crystal & symmetry & method & result \\
\hline
Nb$_3$SI$_4$Br$_3$ & P3m1 & r²SCAN & non-SOC r2SCAN band gap 0.91 eV \\
C$_8$H$_4$KNO$_2$ & P2$_1$/c & r²SCAN+rVV10 shifted to the HSE06 gap & energy at which direct absorption first reaches 1 per micrometre 3.88 eV; calculated optical absorption onset relative to E$_g$ 0.07 eV; energy at which direct absorption first reaches 10 per micrometre 4.44 eV; absorption coefficient at 589 nm from direct transitions 0.00 per μm; maximum theoretical PV efficiency for a 0.5-micrometer-thick absorber (direct absorption only) 0.1 % \\
BaSrCuGe & R3m & r²SCAN+rVV10 & mean imaginary part of the interband dielectric function from 800 to 2500 nm 20 \\
Ta4W2Al3C3 & C2/c & r²SCAN & average Bader volume of Ta 14.7 Å³; average Bader volume of W 18.2 Å³; average Bader volume of Al 13.7 Å³; average Bader volume of C 10.0 Å³ \\
Ti$_4$CoZn & P4/mmm & r²SCAN & elastic stiffness C11 231 GPa; elastic stiffness C12 66.2 GPa; elastic stiffness C13 105 GPa; elastic stiffness C33 163 GPa; elastic stiffness C44 99.8 GPa; elastic stiffness C66 56.3 GPa \\
C$_2$H$_4$K$_2$N$_8$O$_2$ & P2$_1$/c & r²SCAN+rVV10 & elastic stiffness C11 30.9 GPa; elastic stiffness C12 29.8 GPa; elastic stiffness C13 17.9 GPa; elastic stiffness C22 61.0 GPa; elastic stiffness C23 22.6 GPa; elastic stiffness C33 56.7 GPa \\
Ba4MgSbO8 & Cmmm & r²SCAN & calculated E$_{gap}$ with SO coupling 0.00 eV \\
Tl$_2$Zn$_2$CrSe$_4$ & C2/m & r²SCAN+rVV10 & formation enthalpy -0.63 eV per atom \\
Hf3Pt12Al & P4/mmm & r²SCAN & formation enthalpy -1.05 eV per atom \\
BaCu$_2$(TeO$_3$)$_2$Cl$_2$ & P2$_1$ & r²SCAN+U & V/N 17.6 A^3/atom \\
C$_{32}$H$_{36}$Al$_2$Cl$_2$CrN$_2$S$_2$ & P$\bar{1}$ & r²SCAN+rVV10 & net magnetic moment μ 0.05 μ_B/atom \\
Nb$_2$W$_6$Mo$_3$ & C2/m & r²SCAN & Fermi-level DOS including spin-orbit effects 0.44 per eV per atom \\
Li$_2$LaCeF$_8$ & I$\bar{4}$ & r²SCAN+U & opposite-spin valence band edge below the VBM 4.50 eV; opposite-spin conduction band edge above the CBM 0.86 eV \\
SrCr$_5$Se$_8$ & Cm & r²SCAN & elastic stiffness C44 28.5 GPa; elastic stiffness C55 31.9 GPa; elastic stiffness C66 27.7 GPa; elastic stiffness C15 7.9 GPa; elastic stiffness C25 8.1 GPa; elastic stiffness C35 11.4 GPa \\
A-site-ordered spinel CuInCr$_4$S$_8$ & - & r²SCAN & centroid of the occupied Cr 3d PDOS (E$_{VBM}$ = 0) -2.31 eV; S 3p PDOS per atom integrated over occupied states 4.7; centroid of the occupied S 3p PDOS (E$_{VBM}$ = 0) -3.35 eV \\
Sr2SeS & R3m & r²SCAN+rVV10 & energy above the hull (EAH) 101 meV atom⁻¹; cohesive energy (E$_{coh}$) 4.75 eV per atom; crystal density 4.10 g/cm3 \\
Na$_2$FeAlO$_4$ & P2/m & r²SCAN+U & electron DOS effective mass 6.8 mₑ; effective density of states in the conduction band at 300 K 4.4e+20 cm⁻³; energy distance to the next-lowest conduction band with the same spin orientation 0.58 eV; hole effective mass 2.1 mₑ; DOS effective mass m*$_{DOS}$ (holes) 6.9 mₑ; 300 K effective density of valence-band states N$_V$ 4.5e+20 cm⁻³ \\
PrPdHg & P$\bar{6}$2m & r²SCAN & hyperbolic bandwidth 0.00 eV; mean imaginary part of the interband dielectric function from 800 to 2500 nm 40 \\
La$_6$RhIr$_2$ & C2/c & r²SCAN & nearest-neighbour La–Ir distance 2.79 Å; nearest-neighbour La–Rh distance 2.79 Å \\
C$_7$H$_8$N$_2$OS & P2$_1$/c & r²SCAN+rVV10 & V/N 9.8 A^3/atom \\
CsPdScCl$_6$ & P312 & r²SCAN+rVV10 & formation enthalpy -1.85 eV per atom \\
Fe$_2$PdCl$_6$ & C2/c & r²SCAN+U+rVV10 & formation enthalpy -0.92 eV per atom \\
Y2RhSe & Cmcm & r²SCAN & V/N 22.9 A^3/atom \\
Hf$_2$NbZn$_3$ & P4/mmm & r²SCAN & plasma frequency ω$_p$ 1.72 eV; Fermi-surface rms average of v$_F$ 2.65 ×10⁵ m/s; resistivity–mean free path product (ρλ) 47.6 ×10⁻¹⁶ Ω m²; minimum plasma frequency 1.55 eV; maximum plasma frequency 2.03 eV; resistivity scaling figure of merit ρλ for the best axis 37.3 ×10⁻¹⁶ Ω m² \\